DFT results

DFT (r2SCAN) run on hexagonal CoNiP finished: crystallographic density D_x = 7.803 g/cm³, average nearest-neighbor distance ⟨d_NN⟩ = 2.200 Å, cell length a = 5.768 Å, lattice constant c = 3.293 Å, average distance from the Co site to its 11 nearest neighbors = 2.498 Å
r²SCAN+D3(BJ) run on HfVSe4 in P2/m finished: lowest optical phonon frequency at Γ (imaginary shown as negative) = 85.76 cm⁻¹
DFT (r2SCAN) run on ZnHgSn2O6 in R3 finished: volume per atom = 12.0 Å³/atom
HISS run on Zn2C in P63/mmc, on the lattice of Al2C finished: DOS within ~0.2 eV of E_F = 0.339 states/eV per atom
TPSS run on rock salt zinc(II) oxide, -1% uniaxial strain along [001] finished: computed direct gap E_g,dir = 2.156 eV; vs experiment: unstrained ZnO (wurtzite, P63mc): band gap = 3.2 eV
r²SCANh run on Mg3BN3 (magnesium boronitride) in P4/mmm finished: computed energy gap = 1.28 eV
hybrid DFT (HSE06) run on BaSr4N2S2 in C2/m finished: incompressibility = 50 GPa
DFT (PBEsol) run on HfCo3Al2 in P4/mmm finished: DOS within ~0.2 eV of E_F = 0.546 states/eV per atom, Hill-averaged shear modulus G_H = 90.97 GPa, polycrystalline Young's modulus (Hill) = 234.4 GPa, c11 = 317.9 GPa, c12 = 81.01 GPa, c13 = 146.6 GPa